## beryllium–bromine neutral-atom pair in isolation, lowest-energy electronic solution found, head-on encounter, energy as ECM
scalar-relativistic PBE0 results
remark: not checked against measurements
classical turning point at 1000 eV: 0.3261 Å
classical turning point at 3000 eV: 0.1929 Å

## palladium–iridium neutral-atom pair in isolation, lowest-energy electronic solution found, head-on encounter, energy as ECM
scalar-relativistic Hartree-Fock results
remark: not checked against measurements
classical turning point at 300 eV: 0.967 Å
classical turning point at 1000 eV: 0.737 Å
classical turning point at 3000 eV: 0.542 Å

## beryllium–hafnium neutral-atom pair in isolation, lowest-energy electronic solution found, head-on encounter, energy as ECM
scalar-relativistic LDA results
remark: not checked against measurements; lacks spin-orbit coupling, which matters here
classical turning point at 1 eV: 1.740 Å
classical turning point at 3 eV: 1.528 Å
classical turning point at 10 eV: 1.258 Å
classical turning point at 30 eV: 1.028 Å
classical turning point at 100 eV: 0.785 Å

## an isolated pair of neutral Rb and Ru atoms, lowest electronic state found, head-on collision, by centre-of-mass energy
scalar-relativistic r2SCAN results
remark: not checked against measurements
classical turning point at 1 eV: 2.030 Å
classical turning point at 3 eV: 1.853 Å
classical turning point at 10 eV: 1.636 Å
classical turning point at 30 eV: 1.409 Å
classical turning point at 100 eV: 1.139 Å
classical turning point at 300 eV: 0.905 Å

## an isolated pair of neutral O and Sb atoms, lowest electronic state found, head-on collision, by centre-of-mass energy
scalar-relativistic LDA results
remark: not checked against measurements
classical turning point at 1 eV: 1.406 Å
classical turning point at 3 eV: 1.368 Å
classical turning point at 10 eV: 1.277 Å
classical turning point at 30 eV: 1.134 Å
classical turning point at 100 eV: 0.910 Å
classical turning point at 300 eV: 0.681 Å

## beryllium–tungsten neutral-atom pair in isolation, lowest-energy electronic solution found, head-on encounter, energy as ECM
scalar-relativistic MP2 results
remark: not checked against measurements; lacks spin-orbit coupling, which matters here
classical turning point at 1 eV: 1.736 Å
classical turning point at 3 eV: 1.588 Å
classical turning point at 10 eV: 1.302 Å
classical turning point at 30 eV: 1.038 Å
classical turning point at 100 eV: 0.790 Å

## carbon–platinum neutral-atom pair in isolation, lowest-energy electronic solution found, head-on encounter, energy as ECM
scalar-relativistic Hartree-Fock results
remark: not checked against measurements; lacks spin-orbit coupling, which matters here
classical turning point at 1 eV: 1.396 Å
classical turning point at 3 eV: 1.332 Å
classical turning point at 10 eV: 1.208 Å
classical turning point at 30 eV: 1.048 Å
classical turning point at 100 eV: 0.844 Å

## palladium–osmium neutral-atom pair in isolation, lowest-energy electronic solution found, head-on encounter, energy as ECM
scalar-relativistic ωB97M-V results
remark: not checked against measurements; lacks spin-orbit coupling, which matters here
classical turning point at 1 eV: 1.936 Å
classical turning point at 3 eV: 1.841 Å
classical turning point at 10 eV: 1.656 Å
classical turning point at 30 eV: 1.436 Å
classical turning point at 100 eV: 1.185 Å

## magnesium–cobalt neutral-atom pair in isolation, lowest-energy electronic solution found, head-on encounter, energy as ECM
scalar-relativistic PBE0 results
remark: not checked against measurements
classical turning point at 1 eV: 1.909 Å
classical turning point at 3 eV: 1.705 Å
classical turning point at 10 eV: 1.398 Å
classical turning point at 30 eV: 1.123 Å
classical turning point at 100 eV: 0.869 Å
classical turning point at 300 eV: 0.642 Å

## an isolated pair of neutral Zn and Hf atoms, lowest electronic state found, head-on collision, by centre-of-mass energy
scalar-relativistic Hartree-Fock results
remark: not checked against measurements; lacks spin-orbit coupling, which matters here
classical turning point at 1 eV: 2.467 Å
classical turning point at 3 eV: 2.090 Å
classical turning point at 10 eV: 1.711 Å
classical turning point at 30 eV: 1.394 Å
classical turning point at 100 eV: 1.101 Å

## fluorine–manganese neutral-atom pair in isolation, lowest-energy electronic solution found, head-on encounter, energy as ECM
scalar-relativistic CCSD(T) results
remark: not checked against measurements
classical turning point at 1000 eV: 0.390 Å
classical turning point at 3000 eV: 0.2425 Å

## neon–gold neutral-atom pair in isolation, lowest-energy electronic solution found, head-on encounter, energy as ECM
scalar-relativistic LDA results
remark: not checked against measurements
classical turning point at 1 eV: 1.980 Å
classical turning point at 3 eV: 1.735 Å
classical turning point at 10 eV: 1.473 Å
classical turning point at 30 eV: 1.239 Å
classical turning point at 100 eV: 0.979 Å
classical turning point at 300 eV: 0.748 Å